Computed values

Within GGA-PBE, the (0 0 1) rock-salt lanthanum monoarsenide surface [Fm-3m] (slab thickness = 9.3 Å) is found to have a work function φ of 3.68 eV. A freestanding sheet of W2MoReS8 [Pm] (N = 2 layers) was studied in PBE+D3(BJ), where its work function φ equals 4.08 eV. Within GGA-PBE, the (1 0 0) Li4Mg surface [C2/m] (slab thickness = 20.5 Å) is found to have a work function φ of 3.07 eV. Experiment gives ThN (Fm-3m) a work function of 3.1 eV. Within r²SCAN+rVV10, the (0 0 1) NaCl-type thorium nitride surface (slab thickness = 5.1 Å) is found to have a work function φ of 3.39 eV. The (010) surface of TaW3Ag [Cm] (9.1 Å film) was studied in GGA-PBEsol, where its work function φ equals 4.85 eV. The (1 0 0) face of CaSb2 (calcium diantimonide) [Cmcm] (slab thickness = 11.4 Å) was studied in LDA, where its work function φ equals 3.90 eV. the (11-20) AlNbN2 surface [R-3m] (slab thickness = 8.7 Å) was studied in LDA, where its work function φ equals 3.78 eV. As substituting for Se in a sheet of VSe2 (12.5% As) was studied in GGA-PBE (remark: doubtful), where its work function φ equals 5.14 eV. Within PBE+D3(BJ), a freestanding sheet of WSSe [R3m] (N = 4 layers) (remark: doubtful) is found to have a work function φ of 5.63 eV. Within GGA-PBE, the (10-11) AgIn2 surface [P-3m1] (slab thickness = 10.7 Å) is found to have a work function φ of 3.95 eV. Within rev-vdW-DF2, a thin (100)-oriented layer of TaW (thickness ≈ 11 Å, Ru substituted for the outermost W) is found to have a work function φ of 4.25 eV. A thin (001)-oriented layer of Sr2CuO4 (~12 Å thick, indexed on the ordered crystal's axes, outermost Sr replaced by Ca) was studied in LDA, where its work function φ equals 4.84 eV. Within BLYP, the (1 1 0) L10 NiCu surface (slab thickness = 10.6 Å) is found to have a work function φ of 4.37 eV. the (1 1 0) ThCoGa4 surface [Cmcm] (slab thickness = 8.0 Å) was studied in GGA-PBEsol, where its work function φ equals 3.79 eV. Within r²SCAN, the (0001) LuAl3 surface [P6_3/mmc] (slab thickness = 9.2 Å) is found to have a work function φ of 4.04 eV. the (1 0 0) C38-type manganese aluminum germanide surface (slab thickness = 7.7 Å) was studied in LDA, where its work function φ equals 4.57 eV. Within LDA, the (100) surface of CoGa3 [P42/mnm] (9.4 Å film) is found to have a work function φ of 4.57 eV. Within LDA, the (100) surface of Ti2VMoN2 [Imm2] (6.0 Å film) is found to have a work function φ of 3.78 eV. Measurements on Rh (fcc, Fm-3m) find a work function of 4.68 eV (thermal work function). The (001) surface of Rh [Fm-3m] (20.9 Å film) was studied in GGA-PBEsol, where its work function φ equals 5.18 eV. the (11-20) Ge2SiC surface [R3m] (slab thickness = 7.1 Å) was studied in rSCAN, where its work function φ equals 4.72 eV. the (0 1 0) TaNbP4 surface [Cm] (slab thickness = 4.9 Å) was studied in GGA-PBE, where its work function φ equals 4.47 eV. S substituting for I in a sheet of LuTlPI (11.1% S) was studied in GGA-PBEsol (remark: doubtful), where its work function φ equals 5.27 eV. Within GGA-PBEsol, the (1 0 0) HfTiCSi surface [Pmn2_1] (slab thickness = 4.6 Å) is found to have a work function φ of 3.42 eV. A freestanding sheet of MoReS4 [Pm] (1 ML) was studied in PBE+D3(BJ), where its work function φ equals 4.47 eV. The (110) surface of TiVC2 [P4/mmm] (4.2 Å film) was studied in GGA-PBE, where its work function φ equals 3.77 eV. The (100) surface of Ti5VN6 [C2/m] (12.6 Å film) was studied in r²SCAN, where its work function φ equals 2.88 eV. In experiments on Al (Fm-3m), the work function is 4.1 eV (typical value). the (10-10) hexagonal close-packed aluminium surface (slab thickness = 4.9 Å) was studied in GGA-PBEsol, where its work function φ equals 4.12 eV. Within GGA-PBE, a sheet of TiS2 (remark: doubtful) is found to have a work function φ of 5.68 eV. Within LDA, the (110) surface of RhSb3 [Im-3] (3.3 Å film) is found to have a work function φ of 4.72 eV. Within revPBE, a (11-20) film of TaN (about 7 Å thick) is found to have a work function φ of 4.34 eV. Within GGA-PBEsol, the (11-20) surface of TaVN2 [P-6m2] (5.7 Å film) is found to have a work function φ of 3.94 eV. the (11-20) TiCrSb2 surface [P-3m1] (slab thickness = 4.0 Å) was studied in GGA-PBE, where its work function φ equals 4.86 eV.